Calculated properties

At the MS-PBEl level, hexagonal calcium rhodium gallium germanide (CaRh3GaGe) (P-6m2) shows an average volume per atom of 17 Å^3/atom.
According to MS-PBEl, tetragonal platinum palladium silver silicide (PtPdAgSi) (P4mm) has an average volume per atom of 15 Å^3/atom.
According to optB88-vdW, Rh2CuAl3 (P4/mmm) has an average volume per atom of 14 Å^3/atom.
At the mBEEF level, tetragonal K2Na2OSe (P4mm) (-1.6% equibiaxial strain in (100)) shows an average volume per atom of 22 Å^3/atom.
According to DFT (PBEsol), AlGaCO (Pmm2) has an average volume per atom of 12 Å^3/atom.
At the HSE06 hybrid DFT level, rhombohedral RbGeH3 (R3m) shows an average volume per atom of 19 Å^3/atom.
At the r2SCAN meta-GGA level, VTaNb (P3m1) shows an average volume per atom of 17 Å^3/atom.
At the PET-OMAD-S (machine-learned potential) level, tetragonal intermetallic CaZnGa2Al (I-4m2) shows an average volume per atom of 19 Å^3/atom.